First-principles data

| compound | system | theory | remark | energy barrier from the initial state to the transition state [eV] | barrier height for the reverse reaction [eV] | ΔE = E_final − E_initial [eV] |
|---|---|---|---|---|---|---|
| a C dangling bond (backed by three C, a C on a Si site of the top layer) near the interface of SiO2 on the polar faces of 4H-SiC (model 4) | 0.9 Å into the 4H-SiC from interface 1, the Si face, (0001), of 4H-SiC against SiO2, total charge 0, reaction: C• + H2S → C-SH + H | LC-ωPBE | one path at one site in one model; the released atom ends up bonded, not free; not checked against measurements | 0.97 | 2.56 | -1.59 |